Formula  System  Method  Remark  Isotropic hyperfine coupling constant of ¹⁷⁷Hf [MHz]  ¹⁷⁷Hf anisotropic hyperfine parameter b (A∥ = a + 2b) [MHz]
m-HfO2  Nb-Si pair (Nb_Hf–Si_Hf), charge -2, spin 1/2, about C1 symmetry, nucleus: Hf with 7 O at 2.04 to 2.23 Å, 5.21 Å from the atom with the most spin  r²SCAN on HSE06 geometries  hardly checked against measurements for such a metal; may be spin-contaminated; the isotropic part lacks core polarization  -14.0  -0.82